{"compound": "C5H12CuIN2S", "space_group": "P-1", "method": "HSE06", "computed E_g [eV]": 4.27}
{"compound": "Ti₃Cr₂Ga₆", "space_group": "No. 59", "method": "HSE06", "computed E_g [eV]": 0.00}
{"compound": "CaCeN2", "space_group": "R-3m", "method": "HSE06", "computed E_g [eV]": 2.47}
{"compound": "SrO₂", "space_group": "No. 15", "method": "HSE06", "computed E_g [eV]": 5.18}
{"compound": "NiV₂Se₄S₂", "space_group": "No. 12", "method": "r2SCAN+rVV10", "computed E_g [eV]": 0.00}
{"compound": "Zr(HPO4)2", "space_group": "I41cd", "method": "r2SCAN", "computed E_g [eV]": 5.22}
{"compound": "Fe₅Rh₆Ge", "space_group": "No. 10", "method": "HSE06", "computed E_g [eV]": 0.00}
{"compound": "Ge₂BrF₄", "space_group": "No. 5", "method": "HSE06", "computed E_g [eV]": 4.46}
{"compound": "Cs₂TiI₂Cl₄", "space_group": "No. 139", "method": "HSE06", "computed E_g [eV]": 2.34}
{"compound": "Ca₃Au₂Al₃", "space_group": "No. 62", "method": "r2SCAN", "computed E_g [eV]": 0.00}
{"compound": "Sn₃Se₄", "space_group": "No. 12", "method": "HSE06", "computed E_g [eV]": 0.00}
{"compound": "RhS₄", "space_group": "No. 14", "method": "HSE06", "computed E_g [eV]": 0.00}
{"compound": "PbGe₂O₆", "space_group": "No. 162", "method": "r2SCAN", "computed E_g [eV]": 0.60}
{"compound": "(O2)PbF5", "space_group": "P-1", "method": "HSE06", "computed E_g [eV]": 2.92}
{"compound": "Tl₂MgCrF₆", "space_group": "No. 139", "method": "HSE06", "computed E_g [eV]": 2.54}
{"compound": "Pd₈Se₂S", "space_group": "No. 12", "method": "r2SCAN", "computed E_g [eV]": 0.00}